First-principles data

compound; space group; system; functional; electron work function [eV]
CTi; -; (001)-cut slab, thickness ~13 Å, Hf replacing the outermost Ti atoms; r²SCAN; 4.09
GaInP2; R-3m, no. 166; (11-20) slab, slab thickness = 7.5 Å; PBEsol; 4.86
FeZr2; I4/mcm, no. 140; (101) slab, slab thickness = 6.3 Å; PBEsol; 3.86
Ca2Sn; Pnma, no. 62; (001) slab, slab thickness = 9.6 Å; PBE; 3.09